crystal	space group	system	theory	remark	residual resistivity [μΩ cm]	residual resistivity per defect concentration [μΩ cm per % of sites]
nickel monosilicide	Pnma, No. 62	randomly located silicon vacancy defects (V_Si), mean over directions with stationary atoms, defect-to-lattice-site ratio 3.1:100, or 6% of the silicon positions	r2SCAN + Kubo-Greenwood on PBEsol geometries	not checked against measurements; a cell changed shape, which a film might not allow	37.9	12
lutetium monosilicide	Cmcm, No. 63	randomly located silicon vacancy defects (V_Si), mean over directions with stationary atoms, defect-to-lattice-site ratio 6.2:100, or 12% of the silicon positions	PBEsol + Kubo-Greenwood	not checked against measurements	127	20
nickel monoaluminide	Pm-3m, No. 221	Ni randomly substituted for Al, mean over directions with stationary atoms, defect-to-lattice-site ratio 6.1:100, or 12% of the aluminum positions	PBEsol + Kubo-Greenwood	not checked against measurements	18.4	3.0
RuSi	Pm-3m	randomly placed Si vacancies, 2.8 per 100 lattice sites, or 6% of the Si sites, atoms at rest, averaged over directions	r2SCAN + Kubo-Greenwood on PBEsol geometries	not checked against measurements; the extrapolation to zero broadening is over 20% unsure; may be somewhat high, as the method gives the perfect crystal a resistivity too	10.4	3.7